When W_4 cluster on the clean IrO₂(110) surface is calculated with r2SCAN+rVV10 (remark: the thin slab distorts; this method missed its lab check; reactions weren't searched for, so a lower one may exist), the energy of the surface-bond-breaking configuration relative to the lowest-energy intact configuration is -5.91 eV.
When a cluster of 2 Mn atoms on α-cristobalite SiO₂(101) terminated by 2.4 OSi(CH3)3 and 2.4 OH groups per square nanometer is calculated with r2SCAN+rVV10 (remark: this method missed its lab check; reactions weren't searched for, so a lower one may exist), the energy of the surface-bond-breaking configuration relative to the lowest-energy intact configuration is -1.47 eV.